## Ca2LaGeN (P4/mmm)
SevenNet-0 (machine-learned potential) results
K0: 57 GPa

## ordered Fe3Al0.5Ga0.5 (No. 123), 1 + 1 superlattice
PET-OMat-S (machine-learned potential) results
K0: 120 GPa

## Ti6NbMoCu4 (No. 47), 1 + 1 superlattice
PET-OMat-S (machine-learned potential) results
K0: 126 GPa

## MoCoNi2 (No. 123)
PET-OMat-S (machine-learned potential) results
K0: 230 GPa